| crystal | case | functional | remark | result |
|---|---|---|---|---|
| amorphous indium gallium zinc oxide with an atomic ratio of In:Ga:Zn = 10:1:1 | O atom (bonded to 2 In and 1 Ga; 2.65 Å from the defect) at an O vacancy (charge +2; the missing O was bonded to 4 In; nearest metals In at 2.1 Å, In at 2.2 Å, In at 2.5 Å, In at 2.6 Å and Zn at 3.4 Å) | r²SCAN | such values missed their lab check; a learned potential made the glass | nuclear quadrupole coupling constant C_Q of ¹⁷O 6.07 MHz; asymmetry parameter of the nuclear quadrupole interaction 0.24 |
| amorphous oxide of In and Zn in the atomic ratio 5:1 | O atom (bonded to 4 In; 3.31 Å from the defect) at an O vacancy holding one H (charge +1; as H on metal; the missing O was bonded to 3 In; nearest metals In at 1.9 Å, In at 2.0 Å, In at 2.1 Å, In at 3.6 Å and In at 3.7 Å) | HSE06 on r2SCAN geometries | such values missed their lab check; a learned potential made the glass | nuclear quadrupole coupling constant C_Q of ¹⁷O -2.67 MHz |
| amorphous oxide of In and Ga in the atomic ratio 3:1 | O atom (bonded to 3 In and 1 Ga at 1.86 to 2.27 Å), quenched structure 6, no defects | LAK on r2SCAN geometries | such values missed their lab check; a learned potential made the glass | nuclear quadrupole coupling constant C_Q of ¹⁷O -1.60 MHz |
| amorphous oxide of Ga and Zn in the atomic ratio 1:2 | O atom (bonded to 2 Ga and 1 Zn at 1.83 to 1.88 Å), quenched structure 5, no defects | LAK on r2SCAN geometries | such values missed their lab check; a learned potential made the glass | nuclear quadrupole coupling constant C_Q of ¹⁷O 5.31 MHz |
| amorphous Ga-Zn oxide (Ga:Zn = 1:1) | O atom (bonded to 1 Ga and 2 Zn; 3.73 Å from the defect) at interstitial H (charge -1; as a hydroxyl; nearest metals Zn at 2.4 Å, Ga at 2.5 Å, Ga at 2.6 Å, Zn at 2.6 Å and Ga at 2.9 Å) | LAK on r2SCAN geometries | such values missed their lab check; a learned potential made the glass; metals trap two of the electrons | nuclear quadrupole coupling constant C_Q of ¹⁷O 4.69 MHz |
| amorphous indium gallium zinc oxide with an atomic ratio of In:Ga:Zn = 2:3:1 | O atom (bonded to 1 In and 2 Ga; 3.38 Å from the defect) at interstitial H (charge +1; as a hydroxyl; nearest metals Ga at 2.4 Å, In at 2.5 Å, Ga at 2.5 Å, Ga at 2.8 Å and Ga at 3.0 Å) | LAK on r2SCAN geometries | such values missed their lab check; a learned potential made the glass; includes a lasting rearrangement of the glass | nuclear quadrupole coupling constant C_Q of ¹⁷O 4.35 MHz |
| amorphous oxide of Ga and Zn in the atomic ratio 2:1 | O atom (bonded to 1 Ga and 3 Zn; 3.46 Å from the defect) at an O vacancy with one H 2.5 Å away (charge -1; as H on metal; the missing O was bonded to 2 Ga and 2 Zn; the metals nearest to the vacant site are Zn at 1.6 Å, Ga at 2.1 Å, Ga at 2.2 Å, Zn at 2.4 Å and Ga at 3.6 Å) | r²SCAN | such values missed their lab check; a learned potential made the glass; metals trap two of the electrons | nuclear quadrupole coupling constant C_Q of ¹⁷O 1.00 MHz; asymmetry parameter of the nuclear quadrupole interaction 0.84 |
| amorphous oxide of In and Ga in the atomic ratio 1:5 | O atom (bonded to 3 Ga; 3.08 Å from the defect) at an O vacancy (charge 0; the missing O was bonded to 1 In and 2 Ga; nearest metals In at 1.4 Å, Ga at 1.5 Å, Ga at 2.5 Å, In at 3.4 Å and Ga at 3.6 Å) | LAK on r2SCAN geometries | such values missed their lab check; a learned potential made the glass | nuclear quadrupole coupling constant C_Q of ¹⁷O 5.65 MHz |
| amorphous oxide of In and Ga in the atomic ratio 2:1 | O atom (bonded to 5 In; 3.02 Å from the defect) at interstitial H (charge -1; as a hydroxyl; nearest metals Ga at 2.6 Å, In at 2.7 Å, In at 2.7 Å, In at 2.8 Å and Ga at 3.0 Å) | HSE06 on r2SCAN geometries | such values missed their lab check; a learned potential made the glass; it may ionize in a larger cell; metals trap two of the electrons, and in HSE06 such forms are almost never as stable as charge +1 | nuclear quadrupole coupling constant C_Q of ¹⁷O 2.11 MHz |
| amorphous oxide of In and Ga in the atomic ratio 1:2 | O atom (bonded to 3 Ga; 3.39 Å from the defect) at interstitial H (charge +1; as a hydroxyl; nearest metals Ga at 2.6 Å, Ga at 2.6 Å, Ga at 2.7 Å, Ga at 3.1 Å and In at 3.3 Å) | r²SCAN | such values missed their lab check; a learned potential made the glass; includes a lasting rearrangement of the glass | nuclear quadrupole coupling constant C_Q of ¹⁷O 5.53 MHz; asymmetry parameter of the nuclear quadrupole interaction 0.59 |
| amorphous Ga2O3 | O atom (bonded to 3 Ga; 2.83 Å from the defect) at an O vacancy holding two H (charge 0; as two H on metals; the missing O was bonded to 3 Ga; nearest metals Ga at 1.9 Å, Ga at 2.2 Å, Ga at 2.6 Å, Ga at 2.7 Å and Ga at 2.9 Å) | HSE06 on r2SCAN geometries | such values missed their lab check; a learned potential made the glass | nuclear quadrupole coupling constant C_Q of ¹⁷O 5.64 MHz |
| amorphous oxide of Ga and Zn in the atomic ratio 5:1 | O atom (bonded to 2 Ga and 1 Zn; 3.13 Å from the defect) at an O vacancy (charge 0; the missing O was bonded to 3 Ga; nearest metals Ga at 1.5 Å, Ga at 1.5 Å, Ga at 2.4 Å, Ga at 2.9 Å and Ga at 3.3 Å) | HSE06 on r2SCAN geometries | such values missed their lab check; a learned potential made the glass | nuclear quadrupole coupling constant C_Q of ¹⁷O 6.51 MHz |
| amorphous indium gallium zinc oxide with an atomic ratio of In:Ga:Zn = 3:1:1 | O atom (of a hydroxyl; neighbours In at 2.10 Å (which has 5 O), Zn at 2.24 Å (4 O), In at 2.28 Å (6 O); H at 0.975 Å; 0.97 Å from the defect) at interstitial H (charge -1; as a hydroxyl; nearest metals Ga at 2.5 Å, In at 2.6 Å, In at 2.7 Å, Zn at 2.8 Å and In at 2.8 Å) | r²SCAN | such values missed their lab check; a learned potential made the glass; it may ionize in a larger cell; metals trap two of the electrons, and in HSE06 such forms are almost never as stable as charge +1 | nuclear quadrupole coupling constant C_Q of ¹⁷O -5.49 MHz; asymmetry parameter of the nuclear quadrupole interaction 0.12 |
| amorphous oxide of In and Ga in the atomic ratio 1:1 | O atom (bonded to 2 In and 1 Ga at 1.86 to 2.18 Å), quenched structure 6, no defects | r2SCAN with semicore states | such values missed their lab check; a learned potential made the glass | nuclear quadrupole coupling constant C_Q of ¹⁷O 5.60 MHz |
| amorphous In-Ga-Zn oxide (In:Ga:Zn = 2:1:3) | O atom (bonded to 1 In, 1 Ga and 2 Zn; 3.55 Å from the defect) at an O vacancy (charge 0; the missing O was bonded to 1 In and 3 Zn; nearest metals In at 1.4 Å, Zn at 1.9 Å, Zn at 2.0 Å, Zn at 2.2 Å and Zn at 3.2 Å) | r²SCAN | such values missed their lab check; a learned potential made the glass | nuclear quadrupole coupling constant C_Q of ¹⁷O 4.57 MHz; asymmetry parameter of the nuclear quadrupole interaction 0.40 |
| amorphous indium gallium zinc oxide with an atomic ratio of In:Ga:Zn = 4:1:1 | O atom (bonded to 1 In and 3 Ga; 3.91 Å from the defect) at interstitial H (charge -1; as H on metal; nearest metals In at 1.9 Å, In at 2.0 Å, In at 2.7 Å, In at 2.9 Å and In at 3.5 Å) | HSE06 on r2SCAN geometries | such values missed their lab check; a learned potential made the glass; usually not the lowest form at this charge | nuclear quadrupole coupling constant C_Q of ¹⁷O -3.51 MHz |
| amorphous oxide of In and Zn in the atomic ratio 2:1 | O atom (bonded to 1 In and 3 Zn; 2.87 Å from the defect) at interstitial H (charge -1; as a hydroxyl; nearest metals Zn at 2.5 Å, Zn at 2.6 Å, Zn at 2.6 Å, In at 2.7 Å and In at 2.8 Å) | r²SCAN | such values missed their lab check; a learned potential made the glass; it may ionize in a larger cell; metals trap two of the electrons, and in HSE06 such forms are almost never as stable as charge +1 | nuclear quadrupole coupling constant C_Q of ¹⁷O -2.19 MHz; asymmetry parameter of the nuclear quadrupole interaction 0.48 |
| amorphous indium gallium zinc oxide with an atomic ratio of In:Ga:Zn = 1:3:6 | O atom (bonded to 2 Ga and 1 Zn at 1.85 to 2.02 Å) (the lower in coupling of 2 such), quenched structure 5, no defects | r2SCAN with semicore states | such values missed their lab check; a learned potential made the glass; the sign means little, as η is near 1 | nuclear quadrupole coupling constant C_Q of ¹⁷O 3.22 MHz |
| amorphous indium gallium zinc oxide with an atomic ratio of In:Ga:Zn = 1:2:1 | O atom (bonded to 1 In and 2 Ga; 3.20 Å from the defect) at an O vacancy (charge 0; the missing O was bonded to 1 In and 2 Ga; nearest metals Ga at 1.4 Å, Ga at 1.5 Å, In at 3.3 Å, In at 3.4 Å and Ga at 3.5 Å) | HSE06 on r2SCAN geometries | such values missed their lab check; a learned potential made the glass; includes a lasting rearrangement of the glass | nuclear quadrupole coupling constant C_Q of ¹⁷O 5.37 MHz |
| amorphous In-Ga-Zn oxide (In:Ga:Zn = 2:1:2) | O atom (bonded to 3 In and 1 Zn; 2.53 Å from the defect) at an O vacancy with one H 2.1 Å away (charge -1; as H on metal; the missing O was bonded to 3 In and 1 Zn; the metals nearest to the vacant site are Zn at 1.7 Å, In at 1.7 Å, In at 2.1 Å, In at 2.6 Å and Zn at 3.6 Å) | LAK on r2SCAN geometries | such values missed their lab check; a learned potential made the glass; it may ionize in a larger cell; metals trap two of the electrons, and in HSE06 such forms are almost never as stable as charge +1 | nuclear quadrupole coupling constant C_Q of ¹⁷O -1.89 MHz |
| amorphous indium gallium zinc oxide with an atomic ratio of In:Ga:Zn = 1:3:2 | O atom (bonded to 2 Ga and 1 Zn; 2.98 Å from the defect) at an O vacancy with one H 3.6 Å away (charge -1; as H on metal; the missing O was bonded to 1 Ga and 3 Zn; the metals nearest to the vacant site are Zn at 1.2 Å, Ga at 1.6 Å, Zn at 2.4 Å, Ga at 3.0 Å and Ga at 3.5 Å) | HSE06 on r2SCAN geometries | such values missed their lab check; a learned potential made the glass; metals trap two of the electrons, and in HSE06 such forms are almost never as stable as charge +1 | nuclear quadrupole coupling constant C_Q of ¹⁷O 4.10 MHz |
| amorphous InGaZnO4 (cooled at 3 K/ps) | O atom (bonded to 2 In and 2 Zn; 3.27 Å from the defect) at an O vacancy (charge +2; the missing O was bonded to 2 Ga and 2 Zn; nearest metals Ga at 2.1 Å, Zn at 2.2 Å, Zn at 2.3 Å, Ga at 2.4 Å and In at 3.4 Å) | LAK on r2SCAN geometries | such values missed their lab check; a learned potential made the glass; the sign means little, as η is near 1 | nuclear quadrupole coupling constant C_Q of ¹⁷O -1.88 MHz |
| amorphous indium gallium zinc oxide with an atomic ratio of In:Ga:Zn = 1:4:1 | O atom (neighbours Ga at 1.93 Å (which has 4 O), Ga at 1.94 Å (4 O), In at 2.33 Å (5 O), In at 2.41 Å (5 O); 2.8 Å from the defect) at an O vacancy (charge +2; the missing O was bonded to 3 Ga; nearest metals Ga at 1.7 Å, Ga at 2.3 Å, Ga at 2.3 Å, Ga at 3.4 Å and Ga at 3.6 Å) | HSE06 on r2SCAN geometries | such values missed their lab check; a learned potential made the glass; the sign means little, as η is near 1 | nuclear quadrupole coupling constant C_Q of ¹⁷O 2.17 MHz; asymmetry parameter of the nuclear quadrupole interaction 0.97 |
| amorphous indium gallium zinc oxide with an atomic ratio of In:Ga:Zn = 5:1:6 | O atom (bonded to 3 In and 1 Zn; 3.70 Å from the defect) at an O vacancy holding two H (charge 0; as two H on metals; the missing O was bonded to 1 In and 2 Zn; nearest metals Zn at 1.9 Å, In at 2.1 Å, Zn at 2.1 Å, Zn at 2.8 Å and Zn at 3.0 Å) | HSE06 on r2SCAN geometries | such values missed their lab check; a learned potential made the glass; includes a lasting rearrangement of the glass | nuclear quadrupole coupling constant C_Q of ¹⁷O 3.02 MHz |
| amorphous oxide of In and Zn in the atomic ratio 1:2 | O atom (bonded to 4 Zn at 1.91 to 2.07 Å), quenched structure 6, no defects | r2SCAN with semicore states | such values missed their lab check; a learned potential made the glass | nuclear quadrupole coupling constant C_Q of ¹⁷O 2.03 MHz |
| amorphous indium gallium zinc oxide with an atomic ratio of In:Ga:Zn = 3:2:1 | O atom (bonded to 3 In and 1 Ga; to 2 In and 1 Ga without the defect; 2.96 Å from the defect) at interstitial H (charge -1; as a hydroxyl; nearest metals Ga at 2.6 Å, Ga at 2.6 Å, In at 2.6 Å, Ga at 2.6 Å and In at 2.7 Å) | HSE06 on r2SCAN geometries | such values missed their lab check; a learned potential made the glass; it may ionize in a larger cell; metals trap two of the electrons, and in HSE06 such forms are almost never as stable as charge +1 | nuclear quadrupole coupling constant C_Q of ¹⁷O 3.29 MHz |